DFT results

1. (1 1 0) TiVRuSn surface in F-43m, slab thickness = 6.7 Å: PBEsol+DMFT maximum long-time d-shell magnetic moment in the paramagnetic phase 2.851 Bohr magnetons, maximum instantaneous local moment of a d shell 3.167 Bohr magnetons
2. Mg3Zn3Ga2 in Cmcm, (010) surface, 10.2 Å film: r2SCAN meta-GGA calculated bandgap energy 0.00 eV